Crystal & Symmetry & Theory & Remark & Energy of mixing from GeSi2N4 and ZrSi2N4 in the Pm structure [meV/atom] \\
\hline
GeN$_8$Si$_4$Zr & #6 & PET-OMAD-S (machine-learned potential) & doubtful: the cell and its end members may not have kept one structure & 30.46 \\